With PET-MAD-S 1.6 (machine-learned potential), we obtain for SrMgSe₂ (space group R3̄m) (ε_biax = -0.75% in the (0001) plane) an atomic volume of 25.1 A^3/atom. Calculations on ordered Sn₀.₁₂₅Si₀.₈₇₅ (space group Pm) (ε_biax = -0.5% in the (001) plane) with GFN1-xTB (tight binding) yield an atomic volume of 22.8 A^3/atom.